Calculations on pyrite-type manganese ditelluride with DFT-PBEsol (remark: in its own antiferromagnetic order) yield a net moment of 0.00 μB/atom.

Calculations on η-Ni2Ti4O with optB88-vdW yield a net moment of 0.10 μB/atom.